First-principles data

SevenNet-l3i5 (machine-learned potential) run on IrN2 [P21/c] finished: formation energy = 0.40 eV/atom
MACE-MPA-0 (machine-learned potential) run on CoPt4Cu5 [P-1] finished: formation energy = -0.10 eV/atom
PBEsol run on Mg4La3 [I4/mmm] finished: formation energy = -0.04 eV/atom
PET-OMat-S (machine-learned potential) run on Hf4Ir4Co4ZnIn3 [P-43m] finished: formation energy = -0.49 eV/atom